Al₃PAs₂ (P3m1), -2% (101̄0) biaxial strain
functional: PET-OMat-S+D3(BJ) (machine-learned potential)
E(ε) − E(0): 8.349 meV atom⁻¹
average in-plane stress (tensile positive): -3.099 GPa